First-principles data

Task: estimate the r2SCAN result for the heterojunction formed by Si0.5Ge0.5 on (001)-oriented Si (remark: the alloy is an ordered stand-in).
Answer: valence band offset E_v(Si0.5Ge0.5) − E_v(Si) 0.33 eV and conduction band offset E_c(Si0.5Ge0.5) − E_c(Si) 0.10 eV

Task: estimate the HSE06 result for the In0.5Ga0.5P/GaAs(001) heterojunction.
Answer: valence band offset E_v(In0.5Ga0.5P) − E_v(GaAs) -0.27 eV and conduction band offset E_c(In0.5Ga0.5P) − E_c(GaAs) 0.16 eV

Task: estimate the r2SCAN result for the In0.25Ga0.75As/GaAs(001) heterojunction.
Answer: valence band offset E_v(In0.25Ga0.75As) − E_v(GaAs) 0.11 eV and conduction band offset E_c(In0.25Ga0.75As) − E_c(GaAs) -0.23 eV

Q: What does HSE06 give for the interface of Ge on Si(111)?
A: The valence band offset E_v(Ge) − E_v(Si) is 0.95 eV and the conduction band offset E_c(Ge) − E_c(Si) is 0.35 eV.